First-principles data

We ran HSE06 on r2SCAN geometries on a single Ni atom inserted into an amorphous SiN:H network with 20 at.% H (in charge state 0, mean value across supercells) (remark: not checked against measurements; the glass is a bond-switching model) and found that its barrier to migrate 10 Å from its lowest site is 1.99 eV.
We ran r2SCAN+rVV10 on r2SCAN geometries on a single interstitial Sn atom in a-Si3N4 (in charge state 0, mean value across supercells) (remark: not checked against measurements; a learned potential made the glass; the guest binds to a flaw of the glass in some cells; may be too low, as a lower state was found; an electronic state is unsure; a lower path may be missing) and found that its barrier to migrate 10 Å from its lowest site is 6.04 eV.